## RbTlFeCrVO5(PO4) (C2/m)
r2SCAN+U results
ΔE<sub>f</sub>: -2.2 eV atom⁻¹

## GdO<sub>3</sub>Sb (P2<sub>1</sub>/m, #11)
r2SCAN meta-GGA results
compression modulus: 47 GPa

## CuO<sub>6</sub>V<sub>2</sub>Zn (C2, #5)
r2SCAN+U results
D<sub>calc</sub>: 4.99 g/cm3

## O<sub>6</sub>Sc<sub>2</sub>SiSr (P-1, #2)
r2SCAN meta-GGA results
D<sub>calc</sub>: 3.78 g/cm3
E<sub>compound</sub> − E<sub>competing</sub> phases: 74 meV per atom

## Ti6Co16Si7 (Fm-3m)
r2SCAN meta-GGA results
compression modulus: 200 GPa

## Bi<sub>5</sub>NiRh<sub>4</sub> (P4/mmm, #123)
r2SCAN+rVV10 results
net magnetization: 0.0 μ_B/atom

## CoNi<sub>2</sub>P (I-4, #82)
r2SCAN+rVV10 results
net magnetization: 0.0 μ_B/atom

## Cr4Si3 (Pbcm)
r2SCAN meta-GGA results
ΔE<sub>f</sub>: -0.2 eV atom⁻¹

## AlFeGaO<sub>6</sub>Rh (P3m1, #156)
r2SCAN+U results
compression modulus: 219 GPa

## ordered Hg<sub>0.4</sub>Cd<sub>0.6</sub>Se (Cmc2<sub>1</sub>, #36)
r2SCAN+rVV10 results
volume per atom: 29 Å3/atom

## Hf<sub>3</sub>Pd<sub>4</sub>Sn<sub>4</sub>V(111) surface (P-43m, #215)
r2SCAN meta-GGA results
E<sub>surf</sub>: 1.6 J/m²

## FeGeLiO<sub>4</sub> (C222<sub>1</sub>, #20)
r2SCAN+U results
compression modulus: 50 GPa

## AgAlCrTaVW (P3m1, #156)
r2SCAN meta-GGA results
computed band-gap energy: 0.0 eV

## Fe<sub>4</sub>IrSn<sub>3</sub>Ta<sub>2</sub>Ti (I-4m2, #119)
DFT (PBEsol) results
volume per atom: 15 Å3/atom

## Ho<sub>3</sub>LiS<sub>4</sub> (Pm-3m, #221)
r2SCAN meta-GGA results
D<sub>calc</sub>: 6.49 g/cm3
E<sub>compound</sub> − E<sub>competing</sub> phases: -15 meV per atom
total DOS at the Fermi energy: 0.20 per eV per atom

## In<sub>4</sub>O<sub>11</sub>Pa<sub>2</sub> (P2, #3)
r2SCAN meta-GGA results
volume per atom: 13 Å3/atom

## CuMnOSe (Pmmn)
r2SCAN+rVV10 results
volume per atom: 15 Å3/atom

## AgCuAl2S4 (I-4), (102) surface
r2SCAN meta-GGA results
E<sub>surf</sub>: 0.6 J/m²

## Fe<sub>3</sub>O<sub>6</sub>Rh (Cm, #8)
r2SCAN+U, by a search for non-collinear orders results
net magnetic moment (non-collinear calculation): 0.00 μB per formula unit

## scandium oxide (Sc<sub>2</sub>O<sub>3</sub>) (R-3, #148)
r2SCAN meta-GGA results
D<sub>calc</sub>: 3.84 g/cm3
E<sub>coh</sub>: 7.14 eV atom⁻¹
experiment: Sc2O3 (Ia-3): density = 3.88 g/cm³, cohesive energy = 7.07 eV per atom (heats of formation)

## Al<sub>3</sub>B<sub>8</sub>LiMn<sub>8</sub> (P2/m, #10)
r2SCAN meta-GGA results
D<sub>calc</sub>: 5.25 g/cm3
E<sub>coh</sub>: 4.74 eV atom⁻¹
total DOS at the Fermi energy: 0.37 per eV per atom

## GeO<sub>2</sub>Sr (Cmcm, #63)
r2SCAN meta-GGA results
D<sub>calc</sub>: 3.74 g/cm3
E<sub>compound</sub> − E<sub>competing</sub> phases: 258 meV per atom
E<sub>coh</sub>: 4.98 eV atom⁻¹

## alumina (Al<sub>2</sub>O<sub>3</sub>) (Cmc2<sub>1</sub>, #36)
DD-r2SCANH results
excess of the smallest direct bandgap over the fundamental bandgap at the DD-r2SCANH level: 0.00 eV

## RbNaCoMnSe3 (Cm)
r2SCAN meta-GGA results
remark: the magnetic order is undecided
maximum local magnetic moment: 4.10 μ_B
magnetization: 0.12 T
energy by which FM order is favored over the best competing order: -162 meV per magnetic atom